[r²SCAN+rVV10] Tl2SnCl2F2 in I4/mmm: volume per atom = 24.7 Å³/atom
[HSE06] magnesium palladium antimonide (MgPd2Sb2) in Pmmn: calculated band-gap energy = 0.00 eV